DFT results

## TiSe (space group P-6m2, no. 187)
r2SCAN results
E_form: -1.28 eV/atom
experiment: TiSe (phase not stated): formation enthalpy -222 kJ/mol, or -1.15 eV/atom (298.15 K, provisional value, uncertainty 42 kJ/mol, phase homogeneity range uncertain, calorimetry)

## WTa2K2O9 (space group P31m, no. 157)
r2SCAN results
E_form: -2.75 eV/atom

## CdCs2Br4 (space group P2_1/m, no. 11)
r2SCAN+rVV10 results
E_form: -1.64 eV/atom

## InCdMgLi (space group F-43m, no. 216)
r2SCAN results
E_form: -0.19 eV/atom

## InCdLuSe3 (space group Cmcm, no. 63)
r2SCAN+rVV10 results
E_form: -1.13 eV/atom

## MnRh3P (space group P4/nmm)
r2SCAN results
E_form: -0.62 eV/atom

## Al3BS6 (space group Cm, no. 8)
r2SCAN results
E_form: -0.96 eV/atom

## Zn3Ga (space group P63/mmc)
PBEsol results
E_form: 0.05 eV/atom

## OsV3Hf2 (space group P6_3/mmc, no. 194)
r2SCAN results
E_form: -0.37 eV/atom

## Th2NbN3 (space group Immm)
r2SCAN+rVV10 results
E_form: -1.62 eV/atom

## TaNbO5 (space group Cm)
PBE+D3 results
E_form: -2.72 eV/atom

## CrF3 (space group R-3c, no. 167)
r2SCAN+U results
E_form: -3.04 eV/atom
experiment: formation enthalpy -1159 kJ/mol (hexagonal, 298 K)

## Hf2N2IBr (space group Pmm2)
HSE06+D3 results
E_form: -1.70 eV/atom

## ZnKSb (space group Pnma, no. 62)
HSE06+D3 results
E_form: -0.46 eV/atom

## ScAl2Te4 (space group R-3m)
PBEsol results
E_form: -0.60 eV/atom

## SnEu2F6 (space group P-3m1, no. 164)
r2SCAN+rVV10 results
E_form: -3.53 eV/atom